Q: What does TASK give for N on Si's site near the interface of pseudomorphic Si0.75Ge0.25 on Si(001) (7.2 Å into the Si from interface 1, at a site bonded to 4 Si) (remark: one site in one model; shallow levels aren't counted)?
A: The stable defect charge at EF − EV = 0, with EV that of Si0.75Ge0.25 is 0.00 e and the charge state with the lowest formation energy for EF at the CBM of Si0.75Ge0.25 is -1 e.